First-principles data

## Cs7Fe4Te8 [Cmm2]
DFT (PBE) results
net magnetic moment: 0.1 μB per atom

## K2NaGaP2 [Ibam]
rev-vdW-DF2 results
net magnetic moment: 0.0 μB per atom